Sn₂Zn₃O₇ [#36] by DFT (r2SCAN) -> BTE-calculated LTC along the a axis at 300 K using r2SCAN 5.84 W m-1 K-1, phonon thermal conductivity along b at 300 K from r²SCAN Boltzmann transport calculations 6.08 W m-1 K-1, phonon thermal conductivity along the c axis at 300 K from r2SCAN Boltzmann transport calculations 6.05 W m-1 K-1, Λ at κ_cum/κL = 0.5 (r2SCAN phonon BTE, 300 K) 85.8 nm, r2SCAN-BTE orientationally averaged lattice thermal conductivity at 300 K in the isotopically pure limit 6.05 W m-1 K-1, relative weight of four-phonon processes in the scattering of heat-conducting phonons at 300 K (r2SCAN Boltzmann transport) 9.5 %
Ti₆AgCs₅Se₂₇ [#159] by r2SCAN+rVV10 -> calculated band gap 0.64 eV
W₂NaK₃O₈ [#15] by MPB, on r2SCAN with the gap of HSE06 -> minimum wavelength for anomalous GVD in a waveguide 712 nm
Pd₆Nd₃Sb₅ [#59], (010) slab by DFT (r2SCAN) -> E_surf 1.00 J/m^2
Ir₇Mo [#225] by DFT (r2SCAN) -> formation energy from the elements -0.14 eV per atom
Ni₂Y₂Se [#166], (0001) slab by DFT (r2SCAN) -> vacuum work function 4.67 eV
Ta6Ni7 [R-3m], (10-11) surface by r2SCAN+rVV10 -> E_surf 3.15 J/m^2
Be₂Mo₂Ta [#127], (310) slab by DFT (r2SCAN) -> E_surf 3.32 J/m^2